vdW-DF-C09 gives the chalcopyrite silver gallium selenide(110) surface (I-42d, no. 122) (slab thickness = 8.4 Å) an ionization energy of 5.82 eV.

Measurements on C (graphene, P6/mmm) find an electron affinity of 4.6 eV (monolayer). PW91 predicts that a two-dimensional (2D) nanosheet of carbon (C) (R-3m, no. 166) (2-layer-thick film) has an electron affinity of 4.29 eV.

PBEsol predicts that a substitutional nitrogen impurity at the carbon site (NC) in Sn₂CGe (Pmn2₁, no. 31) (on 1 of 8 sublattice sites) has a density of states within about 0.4 eV of the Fermi level of 0.153 states/eV per atom.

PBE gives a neutral fluorine interstitial (Fᵢ) in PtLiF₆ (R-3, no. 148) (32-site supercell) a density of states within about 0.4 eV of the Fermi level of 0.613 states/eV per atom.

SevenNet-0 (machine-learned potential) gives MnCuInAl (P4mm) a formation energy of -0.07 eV per atom.

PBEsol gives HfC (I4/mmm) (under +1% of biaxial strain in the (001) plane) a density of states within about 0.4 eV of the Fermi level of 0.150 states/eV per atom.

MACE-MPA-0 (machine-learned potential) gives Co₂RuV₃Si₃ (Imm2, no. 44) a lowest optical phonon at the zone centre (negative if imaginary) of 74.19 cm⁻¹.

PBEsol predicts that the CdCo₂Si(110) surface (P4/mmm, no. 123) (slab thickness = 7.9 Å) has a density of states within about 0.2 eV of the Fermi level of 1.204 states/eV per atom.

PET-OMat-S (machine-learned potential) predicts that zinc blende Si₀.₅Ge₀.₅ (F-43m, no. 216) has a volume of 22.0 Å³ per atom.

PBE gives the ordered Mg₀.₅Zn₀.₅O(11-20) surface (R-3m, no. 166) (slab thickness = 7.6 Å) a surface energy of 1.72 J/m².

AM05 predicts that a two-dimensional (2D) nanosheet of molybdenum disulfide (MoS₂) has an electron affinity of 4.19 eV.

In the lab, AlSb (phase not stated) shows an ionisation energy of 5.22 eV (photothreshold). r2SCAN gives the wurtzite aluminum antimonide(11-20) surface (slab thickness = 8.7 Å) an ionization energy of 5.31 eV.